Calculated properties

1. Mg2HgPo3 (space group No. 43): r²SCAN mass density 6.45 g/cm^3, decomposition energy ΔEd (compound minus competing phases) 15 meV/atom, cohesive energy 2.26 eV atom⁻¹
2. CdI2-type SiS2 (space group P-3m1): HSE06, on the structure from r²SCAN+rVV10, of the electrons alone, at long wavelengths birefringence at the HSE06 level 0.582, n (HSE06) 2.455
3. ZnScSe (space group No. 129): r²SCAN, from the optical spectrum intraband plasma frequency 4.85 eV
4. BeVO2 (space group No. 156): r²SCAN+U mass density 4.39 g/cm^3, decomposition energy ΔEd (compound minus competing phases) 230 meV/atom
5. CsTlBa2V2O8 (space group No. 4): HSE06 calculated VBM–CBM gap 4.90 eV
6. Ra3ThHg4 (space group P4/mmm): linear response in PBEsol electron-phonon coupling constant λ 0.48
7. SrPb4Se5 (space group No. 139), temperature: 600, bands: hse06, carriers: electrons, doping: 19: perturbation theory (r²SCAN) high-frequency dielectric constant used as input to AMSET 13.7
8. Sn2B3N3F4 (space group No. 1): HSE06 electronic dielectric constant 2.91, frequency of the softest optical mode at the Brillouin-zone center 4 1/cm, highest zone-centre vibrational frequency including the LO shift 1491 1/cm